First-principles data

gas-phase ligand exchange Rh(hfac)(CO)2 + SiH(CH3)3 → RhH(CO)2 + Si(CH3)3(OC(CF3)(CHC(CF3)(O))), hfac: hexafluoroacetylacetonate
functional: ωB97X-D3(BJ)
length of the reacting Rh–O bond in the first reactant: 2.05 Å
Mayer bond order of the reacting Rh-O bond in the first reactant: 0.74
Hirshfeld atomic charge on rhodium in reactant 1: 0.25 e
R_Si–H (reacting bond in reactant 2): 1.49 Å
Mayer bond order of the reacting Si-H bond in the second reactant: 0.94
Hirshfeld atomic charge q(Si) in the second reactant: 0.36 e